Computed values

wurtzite gallium nitride (P6₃mc), vacancy-F pair (Va_Ga–F_N), charge +1, spin 1, about Cs symmetry, nucleus: Ga with 4 N at 1.93 to 1.95 Å, 1.93 Å from the atom with the most spin, mean of 2 alike | r2SCAN on HSE06 geometries (remark: the ground state is unsure) | ⁶⁹Ga quadrupole coupling constant 11.0 MHz | spin density integrated over the atom's Voronoi cell -0.007 electrons